Simulation summary

crystal, space group, method, shear modulus (Hill average) [GPa], Young's modulus (Hill average) [GPa], highest zone-centre vibration of the computed cell [cm⁻¹], energy of mixing from RbScTe2 and RbScSe2 in the R-3m structure [meV/atom], Poisson's ratio (Hill average), longitudinal speed of sound in a polycrystal [km/s]
Rb3Sc3TeSe5, Cm, PET-MAD-S 1.6 (machine-learned potential), 26.16, 64.49, 274.5, 8.959, 0.233, 4.127